{"formula": "Sn3Ge2Si3", "sg": "P3m1", "case": "at 1 GPa", "xc": "GFN1-xTB (tight binding)", "cell volume per atom [A^3/atom]": 25.9}
{"formula": "Hf2RuPd", "sg": "Fm-3m", "xc": "r²SCAN-L", "cell volume per atom [A^3/atom]": 17.6}
{"formula": "tetragonal NiFeS2", "sg": "P-4m2", "xc": "rVV10", "cell volume per atom [A^3/atom]": 16.9}
{"formula": "CuAu-ordered Ga0.5Al0.5N", "case": "at 3 GPa", "xc": "r²SCAN", "cell volume per atom [A^3/atom]": 10.8}
{"formula": "Hf2WPt", "sg": "Fm-3m", "xc": "rMS-RPBEl", "cell volume per atom [A^3/atom]": 17.7}
{"formula": "orthorhombic GeSi5", "sg": "Imm2", "case": "-1.5% uniaxial strain along [010]", "xc": "Tersoff (force field)", "cell volume per atom [A^3/atom]": 20.3}
{"formula": "Sc2Ni2Si", "sg": "Immm", "case": "-2.25% biaxial strain in the (001) plane", "xc": "HSE06", "cell volume per atom [A^3/atom]": 14.9}
{"formula": "monoclinic HfZrS2Te2", "sg": "Cm", "case": "-1% biaxial strain in the (100) plane", "xc": "r²SCAN+D3(BJ)", "cell volume per atom [A^3/atom]": 26.7}
{"formula": "tetragonal RhCu5", "sg": "P4/mmm", "xc": "HSE06", "cell volume per atom [A^3/atom]": 12.3}
{"formula": "cubic ZnPd2Cu", "sg": "Fm-3m", "case": "+0.8% biaxial strain in the (110) plane", "xc": "HSE06", "cell volume per atom [A^3/atom]": 13.9}
{"formula": "orthorhombic LuPb", "sg": "Cmcm", "xc": "r²SCAN", "cell volume per atom [A^3/atom]": 27.4}
{"formula": "rhombohedral HgGa2Se2", "sg": "R-3m", "xc": "HSE06", "remark": "doubtful: it relaxed to a cell whose proportions differ from the given one's by over 8%", "cell volume per atom [A^3/atom]": 29.7}